Within DFT (PBEsol), a (0001)-oriented film of TaSi2 (about 11 Å thick, with Mo for the outermost Ta) is found to have a density of states within about 0.2 eV of the Fermi energy of 0.574 states/eV per atom.

Within DFT (PBE), a free-standing 2D crystal of Hf2Sn2Se3S5 in Cm (1 layer) (remark: doubtful) is found to have an E_vac − E_CBM of 6.28 eV.

AlGa3P4 in P-43m was studied in SCAN, where its volume equals 20.5 Å³ per atom.

SnMoS4 in P2_1/m was studied in r2SCAN+rVV10, where its density of states within about 0.4 eV of the Fermi energy equals 0.213 states/eV per atom.

A substitutional Ni impurity at the Pt site in Ru2Pt in R32 (12.5% Ni) was studied in DFT (PBEsol), where its a-axis lattice constant equals 4.688 angstrom, its c equals 12.95 angstrom, its average of the 12 shortest interatomic distances from the doping site equals 2.655 angstrom and its change in cell volume per atom equals -1.208 %.

Within MACE-MPA-0 (machine-learned potential), a free-standing 2D crystal of edgarbaileyite (Hg6Si2O7) (1 layer) (remark: doubtful: it includes the strain energy of another functional's geometry) is found to have a formation energy from the elements of -1.17 eV atom⁻¹.

Within DFT (PBEsol), Th4O4SeS3 in I4mm is found to have a direction-averaged hole mass mh (harmonic mean) of 0.386 m0, a shear modulus (VRH average) of 68.16 GPa, an E_VRH of 176.3 GPa, a highest Gamma-point phonon wavenumber of the calculated cell of 505.7 cm^-1, an alloy formation enthalpy from the P4/nmm parent compounds ThOSe and ThOS of 8.292 meV/atom and a Voigt-Reuss-Hill Poisson ratio ν_VRH of 0.294.

Within PET-OMat-S (machine-learned potential), a (1 0 0)-oriented surface of TiFeB2 in Pmn2_1 (6.0 Å film) (remark: not the ground state) is found to have a γ_surf of 3.01 J m-2.